{"compound": "Cd4STe5Zn2", "space_group": "Cm, no. 8", "system": "P substitutional on Te (site 1 of 5), 1 in 15", "method": "hybrid DFT (HSE06)", "remark": "doubtful: it includes the strain energy of another functional's geometry", "substitution energy [eV]": 1.95}
{"compound": "Al2GaZr", "space_group": "P4/mmm, no. 123", "system": "Sc substitutional on Zr, 1 in 8", "method": "DFT (PBEsol)", "substitution energy [eV]": -0.13}
{"compound": "CoTe", "space_group": "P4/nmm", "system": "Cl substituting for Te, 1 in 16", "method": "hybrid DFT (HSE06)", "remark": "doubtful: it includes the strain energy of another functional's geometry", "substitution energy [eV]": 0.39}
{"compound": "La3NiPd2Sn3", "space_group": "P31m, no. 157", "system": "Ga substitutional on Sn, 1 in 9", "method": "DFT (r2SCAN)", "substitution energy [eV]": 0.27}
{"compound": "Sb8Te3", "space_group": "C2/m, no. 12", "system": "S substitutional on Te (6-fold site), 1 in 9", "method": "SevenNet-l3i5 (machine-learned potential)", "remark": "doubtful: it includes the strain energy of another functional's geometry", "substitution energy [eV]": 0.05}
{"compound": "Al4Co2IrNi", "space_group": "R-3m, no. 166", "system": "Ge substitutional on Al (next to 6 Al, 4 Co, 3 Ir and 1 Ni), 1 in 16", "method": "PET-OMat-S (machine-learned potential)", "substitution energy [eV]": 1.32}
{"compound": "FeO8SbSr4", "space_group": "Cmmm, no. 65", "system": "As substitutional on O (next to 1 Fe), 1 in 16", "method": "SCAN+rVV10", "remark": "not the ground state; doubtful: it includes the strain energy of another functional's geometry", "substitution energy [eV]": 5.82}
{"compound": "trirutile O6V2W", "system": "Pd substitutional on vanadium, 1 in 8", "method": "DFT (r2SCAN)", "substitution energy [eV]": 5.53}
{"compound": "La9In3N2", "space_group": "P-3m1", "system": "Pb substituting for In (site 2 of 2), 1 in 6", "method": "DFT (PBEsol)", "substitution energy [eV]": -0.36}
{"compound": "CdCu2S4Si", "space_group": "Pmn2_1, no. 31", "system": "Fe substitutional on Cu, 1 in 8", "method": "DFT-LDA", "remark": "doubtful: it includes the strain energy of another functional's geometry", "substitution energy [eV]": 1.37}
{"compound": "Ga2Pt9Ta", "space_group": "P4/mmm, no. 123", "system": "Pb substitutional on Ga, 1 in 8", "method": "DFT (r2SCAN)", "substitution energy [eV]": 1.54}
{"compound": "CuGaMg2S4", "space_group": "I-42m, no. 121", "system": "P substitutional on S, 1 in 16", "method": "DFT (PBEsol)", "remark": "doubtful", "substitution energy [eV]": 2.36}
{"compound": "FeIr7", "space_group": "I4/mmm", "system": "Co substituting for Fe, 1 in 4", "method": "SevenNet-l3i5 (machine-learned potential)", "substitution energy [eV]": 0.09}
{"compound": "N6ScY5", "space_group": "C2/m, no. 12", "system": "In substitutional on Y (site 3 of 3), 1 in 15", "method": "r2SCAN+rVV10+SOC", "substitution energy [eV]": 4.13}
{"compound": "Ba2Al", "space_group": "I4/mmm", "system": "Zn substituting for Al, 1 in 9", "method": "r2SCAN+SOC", "remark": "doubtful", "substitution energy [eV]": -0.23}
{"compound": "La2PtPd3Al4", "space_group": "P-4m2", "system": "Si substituting for Al (site 2 of 3), 1 in 16", "method": "r2SCAN+rVV10", "substitution energy [eV]": -0.14}
{"compound": "Se3TeTiZr", "space_group": "Pm, no. 6", "system": "Sb substitutional on Te (next to 2 Ti and 1 Zr), 1 in 4", "method": "TM", "remark": "doubtful: it includes the strain energy of another functional's geometry", "substitution energy [eV]": 1.13}
{"compound": "GeP3Te4Y8", "space_group": "R-3m, no. 166", "system": "I substitutional on Te (site 1 of 2), 1 in 8", "method": "vdW-DF2", "remark": "doubtful: it includes the strain energy of another functional's geometry", "substitution energy [eV]": 0.70}
{"compound": "Ag2Ga5Mg", "space_group": "Pbam, no. 55", "system": "Si substitutional on Ga (site 2 of 3), 1 in 20", "method": "DFT (r2SCAN)", "remark": "doubtful: it includes the strain energy of another functional's geometry", "substitution energy [eV]": 0.77}
{"compound": "anti-ThCr2Si2-type BiLa2O2", "system": "Hf substitutional on Bi, 1 in 5", "method": "DFT (r2SCAN)", "substitution energy [eV]": 3.35}
{"compound": "Y3Ni6Al2", "space_group": "Im-3m", "system": "Sn substituting for Al, 1 in 8", "method": "r2SCAN+SOC", "substitution energy [eV]": 0.43}
{"compound": "AlNY3", "space_group": "Pm-3m, no. 221", "system": "Co substitutional on Al, 1 in 7", "method": "DFT (r2SCAN)", "substitution energy [eV]": 1.90}
{"compound": "K2O3Pb", "space_group": "Cmc2_1, no. 36", "system": "N substitutional on O (next to 2 Pb), 1 in 18", "method": "hybrid DFT (HSE06)", "substitution energy [eV]": 4.69}
{"compound": "C4Ti2VW", "space_group": "R-3m, no. 166", "system": "Zr substitutional on W, 1 in 4", "method": "AM05", "remark": "doubtful: it includes the strain energy of another functional's geometry", "substitution energy [eV]": -1.27}
{"compound": "Cd2Hg3Se3Te2", "space_group": "Cm", "system": "P substituting for Se (site 3 of 3), 1 in 9", "method": "r2SCAN+SOC", "remark": "doubtful: it includes the strain energy of another functional's geometry", "substitution energy [eV]": 1.24}
{"compound": "N8Ti7Zr", "space_group": "Cmmm, no. 65", "system": "O substitutional on N (site 1 of 3), 1 in 16", "method": "DFT (PBEsol)", "substitution energy [eV]": -1.58}
{"compound": "TlSe-type GaInTe2", "system": "Hf substitutional on In, 1 in 8", "method": "hybrid DFT (HSE06)", "remark": "doubtful: it includes the strain energy of another functional's geometry", "substitution energy [eV]": 1.75}
{"compound": "YPd6Ga4", "space_group": "P-6m2", "system": "Hg substituting for Ga (9-fold site), 1 in 12", "method": "AM05", "remark": "doubtful: it includes the strain energy of another functional's geometry", "substitution energy [eV]": 2.20}
{"compound": "W2TiMoS8", "space_group": "P3m1", "system": "V substituting for Mo, 1 in 4", "method": "rVV10", "substitution energy [eV]": 0.02}
{"compound": "Ge5Si3C6", "space_group": "Cm", "system": "P substituting for Ge (site 5 of 5), 1 in 20", "method": "hybrid DFT (HSE06)", "substitution energy [eV]": 0.53}
{"compound": "Yb5Ag3", "space_group": "Fmmm", "system": "Y substituting for Yb (9-fold site), 1 in 20", "method": "SOGGA11", "remark": "doubtful: it includes the strain energy of another functional's geometry", "substitution energy [eV]": 0.13}
{"compound": "AgSe3SrY", "space_group": "Cmcm, no. 63", "system": "Br substitutional on Se (5-fold site), 1 in 18", "method": "AM05", "remark": "doubtful: it includes the strain energy of another functional's geometry", "substitution energy [eV]": 0.74}